First-principles data

[HISS] zirconium antimonide (ZrSb) (Cmcm), (010)-oriented surface, 10.4 Å thick (remark: doubtful: it includes the strain energy of another functional's geometry): surface formation energy = 1.0 J/m²
[DFT (LDA)] Sr2Ga2TaNbO10 (P-1): effective mass of electrons = 0.87 m₀
[r²SCAN+SOC] Ag-In-Ga-Sn compound Ag2In2GaSn3 (C222): ΔHf = 0.2 eV per atom
[PBEsol+DMFT] ramsdellite TiO2 (Pnma), Pb substituting for Ti, 1 in 8: maximum long-time d-shell magnetic moment in the paramagnetic phase = 0.049 Bohr magnetons, maximum equal-time d-shell moment = 1.170 Bohr magnetons
[DFT-r2SCAN] Ba8IrO2 (P-1), neutral Ba vacancy (11-fold site), 33-atom cell, from the pure elements: E_form = 1.6 eV
[DFT-r2SCAN] Cs2CaCd2S4 (C2/m), (010) surface, 6.3 Å film (remark: doubtful: the cell's symmetry or starting geometry may have kept it from a lower structure): surface formation energy = 0.6 J/m²
[HSE12s] ScPt3Al2 (P63/mmc), (10-10) surface, 7.4 Å film: DOS within ~0.2 eV of EF = 0.586 states/eV per atom
[DFT-HSE06] Pb5SSe3Te (Cm), (010) surface, 6.5 Å film: surface formation energy = 0.4 J/m²
[DFT-r2SCAN] AcHO2 (P2_1) (remark: doubtful): hole effective mass (harmonic mean over directions) = 1.882 m₀
[DFT-r2SCAN] Ca-Ir-Sn compound Ca3IrSn3 (C2/m), (110)-oriented surface, 8.4 Å thick: surface formation energy = 0.9 J/m²
[SevenNet-0 (machine-learned potential)] PdNi5 (P-3m1): ΔHf = 0.1 eV per atom
[DFT-r2SCAN] titanium chromium nitride (Ti5CrN6) (C2/m) (remark: not the ground state; doubtful): GH = 194.0 GPa, VRH-averaged elastic modulus E = 475.7 GPa, VRH Poisson's ratio = 0.226, longitudinal wave velocity of the polycrystalline aggregate = 9.955 km s⁻¹, isotropic aggregate VS = 5.923 km s⁻¹, Debye temperature (elastic) = 925.3 K
[DFT-r2SCAN] La2Pd4Sb3As (P-4m2), neutral point defect V_{Pd} (site 2 of 3), 30-atom supercell, referenced to the pure elements: E_form = 1.1 eV
[PET-OMat-S (machine-learned potential)] TaFe (Pm-3m), (110) surface, 10.7 Å film: surface formation energy = 2.2 J/m²
[DFT (LDA)] CoNi7Si2Ge2 (Pm), point defect Ga_{Si} (next to 10 Ni), 1 out of 4: DOS within ~0.4 eV of EF = 0.478 states/eV per atom
[DFT-PBEsol] Pb4GeTe5 (R-3m): volume = 32 Å^3/atom
[DFT-HSE06] Zr-Pd-Ag compound Zr4PdAg (P4/mmm), neutral point defect V_{Zr} (12-fold site), 24-atom supercell, referenced to the pure elements (remark: doubtful: it includes the strain energy of another functional's geometry): E_form = 3.3 eV
[SOGGA] Zr6IrTeSe (P-62c): DOS within ~0.4 eV of EF = 0.713 states/eV per atom
[PET-OMAD-S (machine-learned potential)] Ga4NP2As (Pm), neutral point defect Ga_{P} (site 2 of 2), 32-atom supercell, referenced to the pure elements: E_form = 2.2 eV
[DFT-r2SCAN] Ni3InSnS2 (R-3m): DOS within ~0.4 eV of EF = 0.441 states/eV per atom
[DFT-r2SCAN] Ba-Ca-Mg compound BaCaMg (C2/m), point defect Na_{Ca}, 1 out of 12: a-axis lattice constant = 12.21 Å, length of lattice vector b = 7.092 Å, lattice parameter c = 7.429 Å, average distance from the impurity site to the 12 nearest atoms = 3.863 Å, relative change in volume per atom = -0.627 %
[DFT-r2SCAN] potassium silver zirconium selenide (KAg3ZrSe4) (P-43m), point defect Cd_{Ag}, 8.33% Cd doping: average distance from the impurity site to the 4 nearest atoms = 2.764 Å, relative change in volume per atom = 1.213 %
[DFT-PBEsol] CaV2O5 (P21/m), Bi substituting for Ca, 1 in 4 (remark: doubtful: it relaxed to a cell whose proportions differ from the given one's by over 8%): total magnetic moment per cell = 0.009 Bohr magnetons, largest on-site spin moment = 0.848 Bohr magnetons
[AM05] magnesium scandium niobium oxide (Mg2ScNbO6) (R3), point defect P_{O} (site 1 of 2), 1 out of 24: calculated ε(lowest unoccupied) − ε(highest occupied) = 0.555 eV
[DFT-PBEsol] vanadium tantalum niobium carbide (VTa3NbC5) (R3m), neutral antisite vanadium on the Nb sublattice, 40-atom supercell, referenced to the pure elements: E_form = 0.5 eV
[DFT-HSE06] Nb-Ru compound Nb5Ru (P4/mmm): DOS within ~0.2 eV of EF = 0.641 states/eV per atom
[r²SCAN+D3(BJ)-ATM] WIrRhAl (I4/mmm): DOS within ~0.4 eV of EF = 0.288 states/eV per atom, mixing energy relative to WRh2Al and WIr2Al in the P4/mmm structure = -9.645 meV atom⁻¹
[DFT-PBEsol] Mg6Sb2N (Fm-3m): volume = 19 Å^3/atom
[HSE12] Sr-Cu-In compound SrCu2In5 (C2/m), (001)-oriented surface, 8.1 Å thick: calculated band gap = 0.0 eV
[DFT-HSE06] Ni7Li4Cu (Pm): DOS within ~0.4 eV of EF = 0.284 states/eV per atom, electron spin polarization in an energy window around EF = -12.77 %, largest on-site spin moment = 0.918 Bohr magnetons
[DFT-r2SCAN] magnesium lead sulfide (MgPbS2) (R-3m), (11-20)-oriented surface, 5.8 Å thick: calculated direct band gap = 0.663 eV
[r²SCAN+rVV10] strontium iridium cobalt boride (SrIrCoB2) (I-4m2), (100)-oriented surface, 5.6 Å thick: DOS within ~0.2 eV of EF = 0.534 states/eV per atom